DFT results

single interstitial Ni atom in a-GeSe, charge 0, mean over cells' lowest sites; DFT-r2SCAN (remark: a learned potential made the glass); Ni Bader charge -0.01 e; net spin moment 0.0 Bohr magnetons
H-terminated Si(100)-(2×1) (one H per dimer atom), Ni atom (in C5H5Ni; bonded to 5 C, and to 3 Si of the surface) of the adsorbed product of the step Si-H* + NiCp2 → Si-Ni(C5H5)* + CpH, coverage 0.85 per nm²; r2SCAN on r2SCAN+rVV10 geometries (remark: the product may have lower forms); ground-state partial charge on Ni from Bader analysis -0.12 e; q_Bader(Ni) with the core hole (hole charge included) 0.16 e; ΔN_Bader of the adsorbate (core-hole state minus ground state, overestimates charge transfer) 0.54
C1 N1 Ti2 (I41/amd, No. 141), point defect Ni_i, an ordered alloy; DFT-r2SCAN; net Bader charge of nickel 0.20 e; local magnetic moment on Ni 0 Bohr magnetons; relaxation volume ΔV_rel 16.0 Å^3; minimum Ni-C distance 1.92 Å; minimum Ni-N distance 1.92 Å; minimum Ni-Ti distance 2.16 Å
single interstitial Ni atom in a-ZrO2, charge +1, mean over cells' lowest sites; DFT-r2SCAN (remark: a learned potential made the glass); Ni Bader charge 0.79 e; net spin moment 1 Bohr magnetons
Au (Fm-3m, No. 225), Ni diffusion via vacancies, on Au's site, paired with a vacancy of Au; DFT-r2SCAN; q_Bader(Ni) at the transition state 0.54 e; transition-state nickel magnetic moment 1.09 Bohr magnetons; relaxation volume at the saddle point -8.4 Å^3; shortest Ni-Au interatomic distance at the saddle point 2.57 Å